MoSnS4 (Cmmm), external pressure of 3 GPa / GGA-PBEsol / calculated electronic band gap: 0.00 eV
CoPtPdRu (Pmmm) / GGA-PBE / calculated electronic band gap: 0.00 eV
orthorhombic BeSiN2 (Pna21) / HSE06+D3(BJ) / calculated electronic band gap: 6.49 eV
CuNbO3 (R-3c), under biaxial strain of +2% in the (0001) plane, other dimensions fixed / HSE / calculated electronic band gap: 1.33 eV [expt.: unstrained CuNbO3 (C2/m): band gap 2.0 eV (approximate value)]